According to GFN1-xTB (tight binding), Al4InP3As2 [I-4m2] (remark: without LO-TO splitting) has a highest phonon wavenumber at q = 0 (without LO–TO splitting) of 402 1/cm.
According to r2SCAN+D3(BJ), AsSCl [P3m1] (remark: without LO-TO splitting) has a highest phonon wavenumber at q = 0 (without LO–TO splitting) of 351 1/cm.